Task: estimate the r2SCAN+U result for K2MnF6 (P63mc).
Answer: electron band mass 9.20 m₀

Task: estimate the r²SCAN result for CaPt5Sb2 (Immm).
Answer: computed VBM–CBM gap 0.00 eV